[r2SCAN+rVV10] Mo(110), with half a layer of O in threefold hollows (2×1), surface Mo atom (bonded to 2 O and 10 Mo, and to O and C of the adsorbate; 1.1 Å below the adsorbate-free surface's top heavy atom) beside reacted tricarbonyl(1,3-cyclohexadiene)ruthenium (split into C8H8O2Ru (on Mo and O) and CO (on Mo)), coverage 0.89 per nm² (remark: other products may be lower): shortest bond length Mo-O = 2.05 Å, longest bond length Mo-O = 2.07 Å, shortest bond length Mo-Mo = 2.62 Å, longest bond length Mo-Mo = 3.18 Å, bond length Mo-O (to the adsorbate) = 2.35 Å, bond length Mo-C (to the adsorbate) = 2.67 Å